Task: estimate the r2SCAN+SOC result for TiZr2 (I4/mmm).
Answer: formation energy 0.08 eV per atom

Task: estimate the LDA+U result for monoclinic Gd3Rb2TlS6 (C2/m, No. 12).
Answer: total magnetic moment per atom 1.75 μB per atom

Task: estimate the MACE-MPA-0 (machine-learned potential) result for tetragonal Li2LaGaO4 (I-42m, No. 121).
Answer: minimum optical phonon frequency ω_min at the Γ point (imaginary modes negative) 140.7 1/cm

Task: estimate the r2SCAN+D3(BJ) result for monoclinic Mg2BrI3 (Pm, No. 6) (+3% strain applied along the [010] axis).
Answer: atomic volume 33.2 Å³/atom

Task: estimate the SOGGA11-X result for orthorhombic Ba4ZrSnO8 (Cmmm, No. 65).
Answer: theoretical band gap Eg 6.97 eV

Task: estimate the PET-OMAD-S (machine-learned potential) result for monoclinic SrBa2Br5Cl (Cm, No. 8).
Answer: atomic volume 34.5 Å³/atom

Task: estimate the PBEsol result for orthorhombic Ru3Ni2 (Cmmm, No. 65).
Answer: formation energy 0.15 eV per atom

Q: What does PBEsol give for SrAg2Al3 (P6/mmm)?
A: The formation energy is -0.31 eV per atom.

Task: estimate the LDA result for rhombohedral Ta2Mn3Si (R-3m, No. 166).
Answer: near-Fermi-level density of states (DOS, window half-width ≈ 0.2 eV) 1.101 states/eV per atom, electron spin polarization in an energy window around EF 46.79 % and maximum local spin moment 0.899 μ_B

Task: estimate the r2SCAN+D3(BJ) result for orthorhombic InGaTe3 (Cmc2_1, No. 36).
Answer: atomic volume 32.2 Å³/atom

Task: estimate the rVV10 result for monoclinic Zr2WS6 (C2/m, No. 12).
Answer: theoretical band gap Eg 0.00 eV

Q: What does r2SCAN give for rhombohedral Rb5CuSb2 (R-3m, No. 166)?
A: The mass density is 3.810 g/cm3, the average nearest-neighbor distance is 3.253 Å, the lattice parameter along the a axis is 6.199 Å, the c-axis lattice parameter is 28.85 Å and the average first-shell bond length around the Rb site is 3.958 Å.